Calculated properties

With DFT-LDA, we obtain for InCuCoSb (Pmn2₁, orthorhombic) an average volume per atom of 16.1 A^3/atom. With DFT (PBEsol), we obtain for Pb₂CsF₅(100) (I4/mmm, tetragonal) (4.7 Å film) (remark: doubtful: the cells may differ in a second way, such as a distortion that only some of them made, so their differences needn't come from the stated change) an EA of 1.27 eV. With DFT-LDA, we obtain for HfTeHI (R3m, rhombohedral) an average volume per atom of 21.1 A^3/atom. With DFT (PBEsol), we obtain for FeMnB₂ (I4₁md, tetragonal) an average volume per atom of 8.0 A^3/atom. Calculations on Ga₆AuPd₅Mg₃Ca₃ (C2/m, monoclinic) (close pair) with r2SCAN meta-GGA (remark: doubtful) yield an energy change ΔE on forming the pair from isolated defects of 0.030 eV. With DFT (PBEsol), we obtain for a neutral Ge-site vacancy (VGe) (site 3 of 12) in Ge₃Si (Pm, monoclinic) (64-atom cell, Si-rich) (remark: doubtful) an E_f of 2.58 eV. With r2SCAN+SOC, we obtain for an O substitutional on N (ON) (site 7 of 7) in Ti₃Hf₄N₇ (R3m, rhombohedral) (14.3% O) a near-Fermi-level density of states (DOS, window half-width ≈ 0.4 eV) of 0.377 states/eV per atom. With HSE06 hybrid DFT, we obtain for a slab cut parallel to the (10-10) plane of CrTaGe (about 12 Å thick (on the ordered crystal's own axes)) a net magnetization of 0.39 μB per atom. Calculations on the (100) surface of HfZr2Ga2 (P4/mbm) (10.8 Å film) with r2SCAN meta-GGA yield a ⟨d_NN⟩ of 2.711 angstrom, a separation of the film's two opposite outermost atomic planes of 9.548 angstrom and a shortest interatomic distance of 2.558 angstrom. With r2SCAN meta-GGA, we obtain for a Fe substitutional on Mg (FeMg) in InLa₂MgN (P4/mmm, tetragonal) (1 in 6) a near-Fermi-level density of states (DOS, window half-width ≈ 0.4 eV) of 0.424 states/eV per atom, a degree of spin polarisation around E_F of -2.87 %, a total spin magnetic moment of the cell of 2.736 μ_B and a maximum atom-resolved spin moment of 2.692 μ_B. Calculations on a neutral interstitial O atom (Oᵢ) in ZnCuIrY₃Mg₃ (P3, trigonal) (27-atom cell) with r2SCAN meta-GGA yield a largest displacement magnitude among host-lattice atoms of 0.231 angstrom. Calculations on PtRh₂LaB (P4/mmm, tetragonal) with r2SCAN+SOC yield a near-Fermi-level density of states (DOS, window half-width ≈ 0.4 eV) of 0.227 states/eV per atom.